Calculated properties

- Cs2K2ZnP2 (space group R-3m), +1.5% biaxial strain in the (11-20) plane, other dimensions held: r2SCAN (remark: without LO-TO splitting) top optical phonon 405 cm⁻¹
- KAs4O6Br (space group P6/mmm): PBEsol (remark: without LO-TO splitting) top optical phonon 786 cm⁻¹